Computed values

| compound | symmetry | case | method | remark | result |
|---|---|---|---|---|---|
| gaseous GeH3(OMe)⁺ | - | doublet, cation of: methoxygermane | ωB97X-D3(BJ) | - | stockholder (Hirshfeld) charge on Ge 0.55 e; stockholder (Hirshfeld) charge on each H atom attached solely to the central Ge 0.01 e; Hirshfeld (stockholder) charge of coordinated methoxide 0.42 e; Hirshfeld spin population on the Ge atom 0.02; Hirshfeld spin population ρ_spin of each single-atom H substituent on the central Ge 0.02; Hirshfeld spin population of the methoxide ligand 0.95 |
| ordered Hf0.5Zr0.5O2 | Pc, no. 7 | Si substitutional on Hf, C1-symmetric defect in the 0 charge state, polar orthorhombic host with alternating hafnium and zirconium (001) planes | PBEsol at r2SCAN's lattice | the structure may be metastable in r2SCAN | mean Si–O distance (defect Si to 3 O neighbours) 1.640 Å |
| bare Cu(111) | - | reaction Hf(NMe2)4 → Hf(NMe2)3* + NMe2* (Hf(NMe2)4 = tetrakis(dimethylamido)hafnium) at a full inhibitor layer of methanesulfonic acid (bound by MeSO3H → CH3SO3* + ½ H2; 5.4 per nm²), 1.48 nm² cell | rev-vdW-DF2//r2SCAN+rVV10 | not checked against measurements; other bonds change too; the inhibitors move aside, over an unknown barrier; the reference layer relaxed to a lower form | reaction energy to the adsorbed products, relative to the separated reactants 0.47 eV |
| Co at the (20-21)[1-210] symmetric tilt grain boundary in hcp Ru | - | substitutional (Ru replaced), solute loading 4.18 atoms per nm² | PBEsol + Landauer transport | the same calculation in r2SCAN missed its lab check on pure metals' clean boundaries; what a magnetic solute adds depends strongly on the functional; the functionals differ on the solute's moment; may not be converged; its magnetic state is unsure | solute contribution to the specific grain boundary resistance 0.093 fΩ m²; specific resistance 0.565 fΩ m²; average reflection probability R 45.8 %; Landauer conductance per unit cross-sectional area 0.8106 ×10¹⁵ S/m² |